{"compound": "CdHg2Te3", "space_group": "P3m1", "system": "neutral Cd vacancy, 24-atom cell, from the pure elements", "method": "PBEsol", "energy of formation [eV]": 2.10}